DFT results

With r2SCAN+rVV10 with HSE06 band edges, we obtain for F replacing Cl (FCl) in orthorhombic CsAgCl2 (multiplicity 4, Wyckoff letter c, fractional position 0, 0.72, 0.25) a PL band width W(300 K) for hole capture by the -2 state of 0.64 eV.
Calculations on antisite Ba on the Zr sublattice (BaZr) in BaZrN2 (P4/nmm) with r2SCAN with HSE06 band edges yield a PL band width W(300 K) for hole capture by the -2 state of 0.40 eV.
With r2SCAN with HSE06 band edges, we obtain for Si vacancy in 4H-SiC (P63mc) (site 2a at 0 0 0) a full width at half maximum of the emission band at 300 K for electron capture at charge +2 of 0.44 eV.
Calculations on F replacing O (FO) in K2SrP4O12 (I-4) (at (x, y, z) = (0.11, 0.69, 0.04), Wyckoff 8g) with r2SCAN with HSE06 band edges yield a PL band width W(300 K) for hole capture by the -1 state of 0.97 eV.
With r2SCAN with HSE06 band edges, we obtain for a vacant As site (VAs) in MgGa2SiAs4 (I-42m) a PL band width W(300 K) for hole capture by the 0 state of 0.35 eV.
Calculations on Cl replacing O (ClO) in Lu2WO6 (P2/c) (at (x, y, z) = (0.35, 0.03, 0.07), Wyckoff 4g) with r2SCAN with HSE06 band edges yield a PL band width W(300 K) for hole capture by the 0 state of 0.64 eV.
Calculations on a vacant Y site (VY) in CaY2ZrO6 (R3) (3a position with (x, y, z) = (0, 0, 0.72)) with r2SCAN with HSE06 band edges yield a full width at half maximum of the emission band at 300 K for electron capture at charge -2 of 0.67 eV.
With r2SCAN+rVV10 with HSE06 band edges, we obtain for Li in an interstitial position (Li_i) in S2I2O11 (iodyl disulfate) (P21/c) (remark: further charges may be stable) a PL band width W(300 K) for hole capture by the 0 state of 0.76 eV.
Calculations on F replacing Se (FSe) in ordered W0.875Mo0.125Se2 (P-6m2) (Wyck. 6n, x/a = 0.5, y/b = 0.5, z/c = 0.37) with r2SCAN+rVV10 with HSE06 band edges yield a full width at half maximum of the emission band at 300 K for electron capture at charge +1 of 0.32 eV.
Calculations on N on O's site in zircon-type LuVO4 (I41/amd) with r2SCAN with HSE06 band edges yield a PL band width W(300 K) for hole capture by the -1 state of 0.61 eV.
With r2SCAN with HSE06 band edges, we obtain for Na on Ca's site in Li4Ca2MgSi2N6 (C2/m) (remark: further charges may be stable) a full width at half maximum of the emission band at 300 K for electron capture at charge 0 of 0.61 eV.
With r2SCAN+rVV10 with HSE06 band edges, we obtain for Zr replacing Er (ZrEr) in Cs2NaErCl6 (Fm-3m) a PL band width W(300 K) for hole capture by the 0 state of 0.51 eV.
Calculations on a vacant O site (VO) in TiSn3O8 (Immm) (Wyckoff site 8m, x = 0.24, y = 0, z = 0.19) with r2SCAN with HSE06 band edges (remark: further charges may be stable) yield a PL band width W(300 K) for hole capture by the 0 state of 0.68 eV.
Calculations on Nd replacing Mg (NdMg) in wurtzite-derived Mg2PN3 with r2SCAN with HSE06 band edges yield a PL band width W(300 K) for hole capture by the 0 state of 0.63 eV.
Calculations on N replacing O (NO) in Ca2SnO4 (calcium orthostannate) (Imma) (site multiplicity 8, Wyckoff letter h, frac. coords 0 0.04 0.25) with r2SCAN with HSE06 band edges yield a PL band width W(300 K) for hole capture by the -1 state of 0.60 eV.
Calculations on H in an interstitial position (H_i) in tetragonal scheelite bismuth vanadate with r2SCAN with HSE06 band edges yield a PL band width W(300 K) for hole capture by the 0 state of 0.63 eV.